First-principles data

Task: estimate the DFT (r2SCAN) result for a regular Si-Si bond with added F near the interface of nitrided SiO2 on Si(001) (1.2 Å into the Si from interface 1) (remark: one site in one model; not checked against measurements).
Answer: binding energy (positive if bound) relative to interstitial F 8.7 Å into the Si (Fermi level at the VBM of Si) 1.61 eV, binding energy (positive if bound) relative to interstitial F 8.7 Å into the Si (Fermi level at mid-gap of Si) 1.61 eV and binding energy (positive if bound) relative to interstitial F 8.7 Å into the Si (Fermi level at the CBM of Si) 1.56 eV